Computed values

crystal  system  method  remark  result
bcc W(110)/B/bcc W(110) junction with 3.5 B atoms per nm²  written bottom/top, parallel close-packed rows  PBEsol + spin-orbit coupling + Landauer transport  the same calculation in r2SCAN missed its lab check on sharp joins of pure metals; an idealized interface  specific resistance 0.534 fΩ m²; ⟨R⟩, average electron reflection probability 28.5 %; area-normalised Landauer conductance, G/A 0.5338 ×10¹⁵ S/m²
CH₃C(CH)O* → CH₃CCH* + O* on Mo(110)  -  harmonic transition-state theory on RPBE//rev-vdW-DF2  -  base-10 logarithm of the forward reaction rate constant in s⁻¹ at 200 °C 11.2; base-10 logarithm of the forward reaction rate constant in s⁻¹ at 300 °C 11.5; base-10 logarithm of the forward reaction rate constant in s⁻¹ at 400 °C 11.7; log10 of the reverse rate constant in s⁻¹ at 300 °C, per site at unit coverages -8.3
reaction Ir(cod)Cp(g) + 5/11 (CH3)3CNH2(g) → Ir(s) + 1.795 cod(g) + 5/11 HCN(g)  cod: 1,5-cyclooctadiene  optB88-vdW//rev-vdW-DF2  this method missed its lab check, putting depositions too far uphill  ΔEel for the reaction 0.48 eV; reaction Gibbs energy at 200 °C with all gaseous species at partial pressures of 1 bar -0.23 eV; reaction Gibbs energy at 300 °C with all gaseous species at partial pressures of 1 bar -0.37 eV; reaction Gibbs energy at 400 °C with all gaseous species at partial pressures of 1 bar -0.52 eV
the Al vacancy on Al-terminated D023 Al3Zr(112)  ideal cut, lowest-energy termination  PBEsol  the same calculation in r2SCAN missed its lab check on pure metals' adatoms; a lower path may exist  migration barrier across [-110] 1.53 eV; effective diffusion barrier across [-110], formation energy plus migration barrier, stoichiometric crystal at 300 °C 2.79 eV
low-density a-SiO₂  one HF molecule, diffusion bottleneck of a single cell, in an Si13O13 ring, centered 2.92 Å from the closest atom of the guest-free glass, closest contact d(H–O) = 2.60 Å  r²SCAN+rVV10  the glass is a bond-switching model; a lower path may be missing  hop distance over the barrier 2.2 angstrom; largest net atomic displacement in the glass network on barrier crossing 0.1 angstrom; Em of that single hop from its higher-energy site (coarser settings) 0.08 eV; saddle-point energy of that single hop relative to its lower-energy endpoint (lower-precision settings) 0.16 eV
molecular N₂ trapped interstitially in an amorphous In/Ga/Zn oxide, In:Ga:Zn = 5:1:3  void-adjacent site, q = 0 geometry: N₂ molecule, no metal bond on one N, d(N–Zn) = 2.48 Å for the other, EF = E_CBM, referenced to gas-phase N₂  HSE06  a learned potential made the glass; not checked against measurements; without dispersion; one site in one model  energy of formation for charge state 0 1.05 eV
an isolated pair of neutral Rb and Cs atoms  lowest electronic state found, head-on collision, by centre-of-mass energy  scalar-relativistic Hartree-Fock  not checked against measurements  distance of closest approach r0 at E = 1000 eV 0.705 angstrom; distance of closest approach r0 at E = 3000 eV 0.4946 angstrom
threefold-coordinated Ga atom with one dangling bond and three N neighbours, near the interface between Si₃N₄ and the polar faces of GaN  0.6 Å into the GaN from interface 1, the Ga face, (0001), of GaN against Si3N4, total charge +1, reaction: Ga-H + H on an anion → bare Ga + H2  HISS  one path at one site in one model; not checked against measurements  Ea,fwd 1.46 eV; reverse activation energy 0.45 eV; energy difference between final and initial states, E_f − Ei 1.01 eV
gas-phase reaction AlH3(NEtMe2) → AlH2(NEtMe2) + H  -  PBE0-D3(BJ)  -  Al-H bond length to the leaving ligand in the reactant 1.605 angstrom; total bond order to the leaving ligand (Wiberg-Mayer analysis) 0.91; relaxed force constant of the breaking bond 190 N/m; sum of Bader atomic charges over the leaving ligand in the reactant -0.76 e; non-ZPE-corrected dissociation energy to fragments in their unrelaxed geometries 364 kJ/mol
Sr-doped 180° (010) domain wall (Sr on the Hf site) in the polar orthorhombic Pca2_1 phase of HfO₂  tetragonal mode preserved across the wall, polar layers in registry, charge state -2, defect at (0, 0, 0) in the nonpolar parent cell, one defect per 53 Å² of wall, wall motion with O remaining inside its cation tetrahedron  r²SCAN on r²SCAN+rVV10 geometries  not checked against measurements; the wall slides freely from some places; uncorrected for its images' field, which can attract the wall  overall energy barrier for the domain wall to pass the defect, easier direction 0.458 eV; highest overall energy barrier for domain-wall motion past the defect in the harder direction 0.460 eV
InGaZnO₄ (amorphous)  Zn atom (bonded to 4 O; 3.99 Å from the defect) at an O vacancy (charge +2; the missing O was bonded to 2 Ga and 1 Zn; nearest metals Zn at 1.6 Å, Ga at 2.3 Å, Ga at 2.3 Å, Ga at 2.6 Å and Ga at 3.2 Å)  HSE06 on r²SCAN geometries  such values missed their lab check; a learned potential made the glass  ⁶⁷Zn quadrupole coupling C_Q (eQV_zz/h) 23.3 MHz
reaction HCl* → Cl* + H* on Si-terminated CoSi2(111) precovered with 5.4 SiCl per nm²  surface cell area 1.12 nm²  rev-vdW-DF2  this method missed its lab check on clean surfaces' barriers  barrier height from the adsorbed reactant to the transition state 0.26 eV; Ea,rev (from separately adsorbed products) 0.89 eV; saddle-point energy with respect to the gaseous reactant -0.05 eV; change in apparent activation energy relative to the clean surface, both measured from the gas phase -0.05 eV